Formula, Space group, Functional, Result
Hf2Ni3Ag, P4mm, r2SCAN, nearest-neighbour Hf–Ni distance 2.57 Å; smallest nickel–nickel separation d_min 2.66 Å; nearest-neighbour Ni–Ag distance 2.75 Å
TaVNi, Imma, r2SCAN, average volume per atom 14 Å³/atom